Calculated properties

NpOAt [P4/nmm] by r2SCAN+rVV10 shifted to the HSE06 gap -> ordinary-ray index of refraction at a wavelength of 589 nm 2.51, index of refraction along c at a wavelength of 589 nm 2.34
trigonal AgZnIrF6 [P-31c, trigonal] by r2SCAN shifted to the HSE06 gap -> ordinary-ray index of refraction at a wavelength of 589 nm 1.67, index of refraction along c at a wavelength of 589 nm 1.64